GGA-PBEsol predicts that a neutral niobium antisite on the molybdenum site in NbMoCN (space group No. 187) (32-atom cell) has a density of states within about 0.4 eV of the Fermi level of 0.367 states/eV per atom.

HSE06+D3(BJ) gives a two-dimensional structure of ZrNb₂Te₆ (space group No. 12) (2 layers) a calculated band gap of 0.00 eV.

Stillinger-Weber (force field) predicts that Cd₆S₂Se₃Te (space group No. 157) has a shear modulus (Hill average) of 31.79 GPa, a Young's modulus (Hill average) of 79.70 GPa, an elastic constant C11 of 98.20 GPa, an elastic constant C12 of 34.01 GPa, an elastic constant C13 of 29.63 GPa and an elastic constant C33 of 102.1 GPa.

DD-PBE0 predicts that Ga₄Se₃S (space group No. 31) has a calculated widest gap near the Fermi level of 1.994 eV and a calculated gap between filled and empty levels of 1.994 eV.

r2SCAN+SOC gives a neutral Au vacancy in SrAuSi (space group P63/mmc) (24-atom cell) a density of states within about 0.4 eV of the Fermi level of 0.603 states/eV per atom.

PET-OMat-S (machine-learned potential) gives LuInSc₂Tl₄Se₈ (space group No. 12) a formation energy of -1.08 eV per atom.

PET-OMat-S (machine-learned potential) predicts that a (11-20)-oriented Ru₅Co₃ surface (space group No. 156) (5.3 Å film) has a surface energy of 2.87 J/m².

r²SCAN gives a neutral missing uranium atom in a sheet of UNI (24-atom cell) (remark: doubtful) a work function of 4.87 eV.

BEEF-vdW gives a (001)-oriented MoCo₈ surface (space group No. 139) (7.0 Å film) (remark: doubtful) a work function of 4.75 eV.

r²SCAN gives a neutral hafnium self-interstitial in hcp hafnium (space group No. 194) (36-atom cell, from the pure elements) (remark: doubtful: two programs disagree under PBEsol) a formation energy of 4.91 eV.

LDA predicts that a (100)-oriented HfTiN₂ surface (space group No. 12) (9.3 Å film) has a work function of 3.21 eV.

MACE-MPA-0+D3(BJ) (machine-learned potential) predicts that a copper-for-titanium substitution in cubic strontium titanate (1 in 7) has a substitution energy of 9.51 eV.